First-principles data

elementary step SiClF* + * → SiF* + Cl* on Mo₃Si(110) with Si termination / RPBE//rev-vdW-DF2 (remark: not checked against measurements) / ΔrE for separately adsorbed species: 0.08 eV
amorphous 4:1:1 indium-gallium-zinc oxide, O atom (of a hydroxyl; neighbours In at 2.18 Å (which has 6 O), In at 2.18 Å (6 O), In at 2.27 Å (6 O); H at 0.980 Å; 0.98 Å from the defect) at interstitial H (charge -1; as a hydroxyl; nearest metals Zn at 2.3 Å, In at 2.5 Å, In at 2.6 Å, In at 2.6 Å and In at 2.8 Å) / HSE06 on r²SCAN geometries (remark: such values missed their lab check; a learned potential made the glass; it may ionize in a larger cell; metals trap two of the electrons, and in HSE06 such forms are almost never as stable as charge +1) / ¹⁷O QCC (C_Q): -6.19 MHz / electric field gradient asymmetry parameter: 0.39
adsorbed CH₂C(O)CHCHCH on Mo(110) / rev-vdW-DF2 / nearest surface Mo distance from adsorbate C: 2.17 angstrom / nearest surface Mo distance from adsorbate H: 2.04 angstrom / nearest surface Mo distance from adsorbate O: 2.12 angstrom / internal C-H bond length of the adsorbate: 1.15 angstrom / longest intra-adsorbate C-C bond length: 1.46 angstrom / internal C-O bond length of the adsorbate: 1.37 angstrom
NH₂/H-terminated AlN(101̄0) (one NH₂ per surface Al, one H per surface N), reaction N-AlMe(OiPr)* + NH2 → N-AlMe(OCMe2)* + NH3 (hydrogen abstraction by a radical; following N-H* + AlMe2(OiPr) → N-AlMe(OiPr)* + CH4; the grafted Al is bonded to one N and one NH2 of the surface), lateral cell size 0.93 nm² / HSE06-D3(BJ)//r²SCAN+rVV10 (remark: not checked against measurements; no saddle was found) / overall energy barrier including desorption (largest rise from any state to a subsequent one): 0.26 eV
the gas-phase dissociative ionization e⁻ + SiH2Br → SiH2 + Br⁺ + 2 e⁻ / PBE0-D3(BJ)//ωB97X-D3(BJ) (remark: not checked against measurements) / 0 K thermochemical threshold energy: 14.98 eV
SiH₃N(CH₃)₂* on Si-terminated HfSi(210) (cell axes b < c < a) / detailed balance with unit sticking on rev-vdW-DF2 (remark: this method missed its lab check on binding energies) / desorption rate constant at 200 °C, log10(k/s⁻¹): 0.3 / desorption rate constant at 300 °C, log10(k/s⁻¹): 3.4 / desorption rate constant at 400 °C, log10(k/s⁻¹): 5.7
layer of atomic fluorine adsorbed on the nitrogen-terminated (101̄1) face of ε-TaN, lateral cell area: 1.12 nm² / rev-vdW-DF2 (remark: not checked against measurements; the surface itself rearranges; at best metastable in rev-vdW-DF2; lies above a mixture of thinner and denser layers in rev-vdW-DF2; may be far too high, as forms that rebuild the surface were set aside) / ΔEf per adsorbate at 18.8 nm^-2 vs. F₂(g), mean: -3.55 eV
cyclo[CH₂CH₂CH₂CH₂CH]* → cyclo[CH₂CH₂CH₂CHCH]* + H* on Al/Rh-terminated RhAl(110) / harmonic transition-state theory on rev-vdW-DF2 (remark: this method missed its lab check on barriers) / decadic logarithm of the forward rate coefficient in s⁻¹ at 200 °C: 9.9 / decadic logarithm of the forward rate coefficient in s⁻¹ at 300 °C: 10.5 / decadic logarithm of the forward rate coefficient in s⁻¹ at 400 °C: 10.8 / log10 of the reverse rate constant in s⁻¹ at 300 °C, per site at unit coverages: 3.8
nitrided SiO₂ layer on the basal faces of 4H-SiC, O atom (bonded to 2 Si at 1.66 Å with an angle of 118°; 2.6 Å from the defect's centre; 0.9 Å into the amorphous SiO2 from the interface at the Si face (0001) of 4H-SiC) at an O vacancy (charge 0; 0.9 Å into the amorphous SiO2 from the interface at the Si face (0001) of 4H-SiC) in a stack / PBEsol ΔSCF on HSE06 geometries (remark: atoms' shifts narrowly missed their lab check; one small model of the interface) / O 1s CLS vs. the same atom with the defect absent: -0.25 eV / initial-state term of ΔEB(O 1s) relative to the same atom in the defect-free model: 0.00 eV / contribution of final-state screening to the oxygen 1s XPS shift compared with the same atom without the defect: -0.25 eV
Ru in P6₃/mmc, #194, C interstitial, p(CH₄) = p(H₂) = 1 bar, assuming no compound formation / r²SCAN+rVV10 on rescaled r²SCAN geometries (remark: the same calculation in r2SCAN missed its lab check on heats of solution) / log10 of the carbon solubility (atoms per host atom) at 100 °C: -28.7 / log10 of the carbon solubility (atoms per host atom) at 400 °C: -13.6 / log10 of the carbon solubility (atoms per host atom) at 800 °C: -6.4
the aqueous cleavage of the Si-O bond of Si(OH)2F-OSiH3 (a cluster model of SiO2) by water (helped by NH3), 3 further explicit waters, etchant at 1 mol/L, associative path / ωB97M-V/C-PCM//B3LYP-D4 (remark: this method missed its lab check) / ΔG‡ at 25 °C (maximum rise in G from the reactants or any prior minimum): 51.6 kJ mol⁻¹ / log10 of the pseudo-first-order Eyring rate constant per bond in s⁻¹ at 25 °C and 1 mol/L etchant: 3.7
monoclinic polymorph of HfO₂ (space group P21/c), on a (001) polar-phase template at -3% epitaxial strain, each phase in its own minimum-energy orientation / r2SCAN (remark: not checked against measurements) / shortest edge length of the pseudo-cubic unit cell: 4.879 angstrom / middle pseudocubic lattice parameter: 5.089 angstrom / pseudocubic long-axis length: 5.412 angstrom
C in Fd-3m, I on C's site, charge +1 / r2SCAN / distance of the iodine atom from its nominal lattice position: 0.27 angstrom
an isolated pair of neutral Si and Rb atoms, lowest electronic state found, head-on collision, by centre-of-mass energy / scalar-relativistic MP2 (remark: not checked against measurements) / classical turning point at 1000 eV: 0.512 angstrom / classical turning point at 3000 eV: 0.3349 angstrom
gas-phase dissociative ionization e⁻ + Pd(allyl)F → Pd(allyl) + F⁺ + 2 e⁻ / CCSD(T)//ωB97X-D3(BJ) (remark: not checked against measurements) / 0 K thermochemical threshold energy: 21.96 eV
the gas-phase dissociative ionization e⁻ + Mo(EtCp)(CO)(NO) → Mo(CO)(NO)⁺ + EtCp + 2 e⁻ / r²SCAN-D4//ωB97X-D3(BJ) (remark: not checked against measurements; the double hybrid and the other functionals disagree) / 0 K thermochemical threshold energy: 11.62 eV
amorphous 2:1:1 indium-gallium-zinc oxide, O atom (of a hydroxyl; neighbours Ga at 1.95 Å (which has 5 O), Ga at 1.99 Å (6 O), Zn at 2.38 Å (5 O); H at 0.973 Å; 0.97 Å from the defect) at an O vacancy holding two H (charge +2; as one H on metal and a hydroxyl; the missing O was bonded to 4 In; nearest metals In at 2.0 Å, In at 2.3 Å, In at 2.4 Å, In at 2.7 Å and In at 3.6 Å) / LAK ΔSCF on r²SCAN geometries (remark: a learned potential made the glass; without the cell's charged background, about 0.2 eV higher per unit of positive charge) / EB(O 1s) − ⟨EB(O 1s, defect-free film)⟩: 2.27 eV
amorphous SiO2 with 1.4 free OH per nm², etch step (*O)3Si(OH) + HCl(g) → (*O)3SiCl + H2O(g) (HCl replacing OH), at the Si that starts bonded to O at 1.62, O at 1.63, O at 1.65 and O at 1.66 Å, whose 1.62 Å bond breaks, 1.45 nm² cell / HSE06-D3(BJ)//r²SCAN+rVV10 (remark: one patch of a glass that a learned potential made; one site of one small amorphous model; the surface is metastable, as it has a lower form) / calculated energy gap Eg of the thin slab with its surface states prior to the reaction: 6.89 eV / slab HOMO energy vs. vacuum before the reaction step: -8.95 eV / LUMO level of the slab before the etch step (E_vac = 0): -2.05 eV / calculated thin-slab band gap including surface states after the reaction step and removal of any gaseous product: 6.89 eV / highest occupied orbital energy ε_HOMO of the slab relative to E_vac (post-step, any volatile product removed): -8.90 eV / lowest unoccupied eigenvalue of the reacted slab, referenced to the vacuum level, with no gas-phase products present: -2.01 eV
Nb₄N₃ in I4/mmm, #139, vacancy-assisted Cu migration, substitutional on the Nb site, paired with a Nb vacancy, chemical potentials limited by the elemental phases or spontaneous vacancy formation, competing compounds neglected / PBEsol on r²SCAN geometries (remark: the same calculation in r2SCAN missed its lab check; diffusion in real samples may be far faster) / activation energy of diffusion with equilibrium vacancies, Nb-rich: 5.42 eV / activation energy of diffusion with equilibrium vacancies, N-rich: 3.38 eV
O vacancy near the interface of HfO₂ on SiO₂ on Si(001), amorphous HfO₂ side of the first SiO₂/HfO₂ boundary, interface 2, depth 3.5 Å, site coordinated to 3 Hf / TASK (remark: one site in one model; shallow levels aren't counted; the defect moves or rebonds away from this site; a lower structure may be missing) / stable defect charge state q from VBM to CBM of Si: 2 e
gaseous NiOI, name: iodooxonickel / ωB97M-V//ωB97X-D3(BJ) (remark: spin-contaminated; lacks the spin-orbit correction) / positive-ion energy change on relaxing from the neutral's geometry (ion undergoes rearrangement): -0.56 eV
interstitial In in organosilicate glass (SiCOH), CH3/Si = 1/3, ensemble mean over amorphous models, lowest-energy site in each / r2SCAN (remark: not checked against measurements; the glass is a bond-switching model; inside a band) / double donor level (+2/+1) above Ev: -0.32 eV
monolayer MoS2 on a polar monolayer of CuInP2Se6, 2×2 on 1×1 cells, the polar layer strained to fit, the polar layer's dipole towards MoS2, which lies on its side with the Cu / HSE06 on r²SCAN+rVV10 geometries (remark: not checked against measurements) / calculated band gap Eg: 1.80 eV
Al₂O₃(0001) (α phase, clean surface), surface Al atom (bonded to 3 O, and to F of the adsorbate; 0.5 Å above the adsorbate-free surface's top heavy atom; one of 2 alike) beside reacted WF6 (split into F4W (on Al and O) and 2 × F (on Al)), 0.73 nm⁻² coverage / r²SCAN on r²SCAN+rVV10 geometries (remark: other products may be lower) / initial-state Bader charge of Al (no core hole): 2.49 e / Al Bader charge (core-hole state, incl. hole charge): 3.00 e / range of initial-state Al 2p3/2 core-level shifts among like atoms (max − min): 0.27 eV